compound, symmetry, method, remark, "σ_3/τ (undoped, 300 K) [×10¹⁸ per Ω m s]", "σ_3/τ (undoped, 600 K) [×10¹⁸ per Ω m s]", "σ_3/τ (undoped, 900 K) [×10¹⁸ per Ω m s]"
Tl2PbZrSe4, "C2/c, No. 15", r²SCAN + SOC, "The undoped crystal's own electrons and holes change the coefficient by 10 μV/K or more up to 10¹⁸ per cm³ at 900 K, and the second set's often at heavier doping and lower temperature too. Those values hang on the gap, and on giving electrons and holes the same relaxation time. r2SCAN usually makes a gap too narrow. HSE06 gives these bands a gap of 0.82 eV", 3e-06, 0.0040, 0.059